{"formula": "gaseous Hf(NMe2)3(OAc)", "case": "name: (acetato)tris(dimethylamido)hafnium", "xc": "ωB97M-V//ωB97X-D3(BJ)", "remark": "the ion is at best metastable", "root-mean-square radius of the extra electron's orbital in the relaxed anion [Å]": 1.8}